Computed values

r2SCAN+rVV10 run on densified amorphous SiO2, reaction Si-O + H2O → Si-OH + H-O of one molecule with one Si-O bond, at one 1.62 Å bond picked as typical, with the attacked Si bonded to 4 O, and the leaving O to 2 Si at an angle of 137° to the bond (remark: barely checked against measurements; the glass is a bond-switching model; probably about 0.2 eV too low, to judge by coupled cluster on molecules; the attacked bond doesn't fully break) finished: reaction barrier measured from the free molecule and the empty glass = 1.54 eV